Compound & Theory & Remark & Result \\
\hline
film of largely disordered Ti$_{3}$Cd on amorphous ZrO$_{2}$, with 4.5 O/nm² at the interface & DFT (r2SCAN) & a learned potential made the glass & work function of the parted electrode 3.701 eV \\
crystalline HfMo on amorphous HfO2 with 4.5 O/nm² between them & DFT (r2SCAN) & a learned potential made the glass & work function of the parted electrode 4.109 eV; unrelaxed work of separation 3.096 J/m² \\
W3Co on amorphous HfO2 & DFT (r2SCAN) & a learned potential made the glass & work function of the parted electrode 4.371 eV; unrelaxed work of separation 2.921 J/m² \\
film of crystalline Tc$_{3}$Al on amorphous HfO$_{2}$ & DFT (r2SCAN) & a learned potential made the glass & work function of the parted electrode 4.736 eV; unrelaxed work of separation 1.969 J/m² \\
film of crystalline PtRu on amorphous HfO$_{2}$, with 7 O/nm² at the interface & DFT (r2SCAN) & a learned potential made the glass & work function of the parted electrode 6.393 eV; unrelaxed work of separation 1.824 J/m² \\
Zr3Al on amorphous HfSiO4 & DFT (r2SCAN) & a learned potential made the glass & work function of the parted electrode 3.311 eV; unrelaxed work of separation 2.330 J/m² \\
crystalline W3AlN4 on amorphous HfSiO4 with 4.5 O/nm² between them & DFT (r2SCAN) & a learned potential made the glass & work function of the parted electrode 5.249 eV \\
film of Zr$_{3}$Ti on amorphous Al$_{2}$O$_{3}$ & DFT (r2SCAN) & a learned potential made the glass & work function of the parted electrode 3.413 eV; unrelaxed work of separation 3.985 J/m² \\
film of Zr$_{3}$Lu on amorphous Al$_{2}$O$_{3}$ & DFT (r2SCAN) & a learned potential made the glass & work function of the parted electrode 3.141 eV; unrelaxed work of separation 4.017 J/m² \\
film of largely disordered BeRe on amorphous Al$_{2}$O$_{3}$ & DFT (r2SCAN) & a learned potential made the glass & work function of the parted electrode 4.453 eV; unrelaxed work of separation 2.559 J/m² \\
film of crystalline Nb$_{3}$W on amorphous HfO$_{2}$, with 7 O/nm² at the interface & DFT (r2SCAN) & a learned potential made the glass & work function of the parted electrode 5.328 eV; unrelaxed work of separation 3.296 J/m² \\
film of crystalline TiAlN$_{2}$ on amorphous ZrO$_{2}$, with 7 O/nm² at the interface & DFT (r2SCAN) & a learned potential made the glass & work function of the parted electrode 6.512 eV \\
film of crystalline Ni$_{3}$Ru on amorphous Al$_{2}$O$_{3}$ & DFT (r2SCAN) & a learned potential made the glass & work function of the parted electrode 4.960 eV; unrelaxed work of separation 1.508 J/m² \\
film of Mg on amorphous HfSiO$_{4}$ & DFT (r2SCAN) & a learned potential made the glass & work function of the parted electrode 3.519 eV \\
crystalline AlOs on amorphous HfO2 with 2 O/nm² between them & DFT (r2SCAN) & a learned potential made the glass & work function of the parted electrode 4.671 eV; unrelaxed work of separation 2.568 J/m² \\
Os3Pd on amorphous ZrO2 & DFT (r2SCAN) & a learned potential made the glass & work function of the parted electrode 4.636 eV; unrelaxed work of separation 1.674 J/m² \\